Simulation summary

As1 S1 Sc4 Se1 Te1 (Imma), Imma order with 100% unlike pairs
functional: HSE06
remark: doubtful: it includes the strain energy of another functional's geometry
formation energy: -1.69 eV per atom

Ge1 Se2 (R-3m)
functional: vdW-DF-cx
remark: doubtful: it relaxed to a cell whose proportions differ from the given one's by over 8%
density of states within about 0.2 eV of the Fermi level: 0.459 states/eV per atom
mean Fermi velocity: 4.741 10⁵ m/s

Pt3 Se4 Te4 V1 (P3m1), spins alternating (0001) planes
functional: r2SCAN+D3(BJ)
magnetic moment: 0.00 μB per atom

Co1 Fe3 Ni4 (P4/mmm), +1.5% shear strain between [100] and [001]
functional: AM05
density of states within about 0.2 eV of the Fermi level: 0.771 states/eV per atom
spin polarisation near the Fermi level: -45.66 %
largest spin moment on one atom: 2.479 μB